Calculated properties

- α-SnS [Pnma], +1.5% biaxial strain in the (100) plane: rev-vdW-DF2 longest distance from Sn to its first shell of neighbours 2.702 Å, strain normal to the (100) plane -0.831 %